When hexagonal Ti3V2Si3 [P6_3/mcm, hexagonal] is calculated with MS2, the density of electronic states g(E) within roughly 0.4 eV on either side of the Fermi level is 0.607 states/eV per atom.
We ran MS2 on Be substituting for Ga (site 4 of 6) in Ga6PAs5 [P3m1] (1 in 18) (remark: doubtful: it includes the strain energy of another functional's geometry) and found that its substitution energy is 0.63 eV.
We ran AM05 on trigonal YSc2N3 [P-3m1, trigonal] (remark: doubtful: it includes the strain energy of another functional's geometry) and found that its formation energy per atom is -2.08 eV atom⁻¹.
We ran mBJ on rhombohedral ordered In1.5Ga0.5O3 [R32, rhombohedral] and found that its theoretical band-gap energy is 3.38 eV.
When matlockite-type BaFI [P4/nmm] is calculated with DFT (PBEsol), the lattice parameter a is 4.615 Å and the c is 7.903 Å. As measured, it has a = 4.66 Å (PbFCl type).
We ran DFT (PBEsol) on the (110) surface of tetragonal NiCuAl2 [P4/mmm, tetragonal] (8.2 Å film) and found that its E_vac − EF is 4.68 eV.
We ran DFT (PBE) on a neutral Hf vacancy (site 2 of 2) in HfC [P63mc] (32-atom cell, C-rich) and found that its E_form is 7.49 eV.
We ran r2SCAN+D3(BJ) on orthorhombic Mg2Bi3SbO12 [Cmm2, orthorhombic] and found that its theoretical band-gap energy is 0.41 eV.